Computed values

Task: estimate the DFT (r2SCAN) result for an O atom (bonded to 1 In, 1 Ga and 1 Zn; 3.47 Å from the defect) at an O vacancy (charge 0; the missing O was bonded to 1 In, 1 Ga and 1 Zn; nearest metals Ga at 1.5 Å, In at 1.9 Å, Zn at 2.2 Å, Ga at 3.3 Å and Ga at 3.4 Å) in amorphous InGaZnO4 with a low mass density of 4.75 g cm⁻³ (remark: not checked against measurements; a learned potential made the glass; with the core hole its sign may differ).
Answer: initial-state contribution to the O 1s binding energy shift from the average over O atoms in the defect-free film 0.13 eV and initial-state oxygen 1s core-electron binding energy minus that of the same atom without the defect -0.02 eV